Computed values

At the LDA level, Li8GeO6 in P6_3cm shows a B_0 of 88 GPa.
According to PBE, In2GaAs3 in P3m1 has an atomic volume of 28 Å3/atom.